First-principles data

r2SCAN+rVV10 predicts that the reaction Ge-O + NH3 → Ge-NH2 + H-O of one molecule with one Ge-O bond in a-GeO2 (in the product, at one 1.76 Å Ge–O bond picked for a low product, with the attacked Ge bonded to 4 O, and the leaving O to 2 Ge at 142° to the bond) (remark: a learned potential made the glass) has a Ge–O distance for the scissile bond (attacked to departing atom) of 3.54 Å, a Ge(attacked)–N(molecule) distance of 1.81 Å, a distance d(N–H) between the molecule's N and the H being transferred of 1.64 Å and a distance d(O–H) between the leaving and transferred atoms of 1.01 Å.